DFT results

compound	system	method	remark	average initial-state O 1s BE shift vs. the same atoms in the defect-free cell [eV]
InGaZnO4 in a low-density amorphous state at 5.53 g/cm³	11 O atoms (those within 4 Å of the defect) at an O vacancy (charge +2; the missing O was bonded to 2 In, 1 Ga and 1 Zn; nearest metals Ga at 2.0 Å, Zn at 2.0 Å, In at 2.2 Å, In at 2.7 Å and In at 2.8 Å)	r²SCAN	not checked against measurements; a learned potential made the glass; without the cell's charged background, about 0.2 eV higher per unit of positive charge	0.34